Computed values

Compound & System & Theory & Remark & Mean in-plane stress (positive if tensile) [GPa] \\
\hline
tetragonal (P42/nmc) HfO2 with Gd on 12.5% of the cation sites and compensating vacancies on 3.12% of the O sites & clamped to the polar phase's (111) plane at -2% biaxial strain, in its own lowest orientation, one quasi-random Hf28Gd4O62 cell & r2SCAN+rVV10 & the tetragonal cell is distorted, and is tetragonal only on average & -4.1 \\